DFT results

compound; system; theory; remark; result
SiO₂ (amorphous, 4.1 surface F per nm²); "O atom (in C3H6O; bonded to C, and to Si of the surface) of reacted acetone (inserted into a surface Si-O bond), coverage = 0.69/nm2"; r2SCAN+rVV10; "one small patch, and a learned potential made the glass; the surface is metastable, as it has a lower form; other products may be lower"; "bond length d(O-C) 1.43 angstrom; distance from adsorbate O to the bonded surface Si atom 1.61 angstrom; height relative to the topmost heavy atom of the surface before adsorption -2.0 angstrom"
hydroxylated monoclinic HfO₂(-111) surface (2.3 terminal OH/nm², 2.3 bridging OH/nm²); "O atom (bonded to C, and to Hf of the surface; one of 2 alike) of intact adsorbed tricarbonyl(1,3-cyclohexadiene)ruthenium, coverage = 0.76/nm2"; r2SCAN+rVV10; -; "bond length d(O-C) 1.15 angstrom; distance from adsorbate O to the bonded surface Hf atom 2.54 angstrom; height relative to the topmost heavy atom of the surface before adsorption 0.6 angstrom"
4H-SiC; Cl_{C}-Oᵢ complex, 4H structure, charge state +3, defect point group C1; PBEsol at r2SCAN's lattice; the structure may be metastable in r2SCAN; O–C bond length at the defect 1.423 angstrom